First-principles data

Task: estimate the HSE06 (relaxed in HSE06) result for interstitial molecular O₂ in amorphous indium zinc oxide (In:Zn = 1:2) (remark: a learned potential made the glass; not checked against measurements, and a related check on crystals missed).
Answer: σ[ε(0/-2)] across void-adjacent sites 0.21 eV and σ[ε(0/-1)] across void-adjacent sites 0.36 eV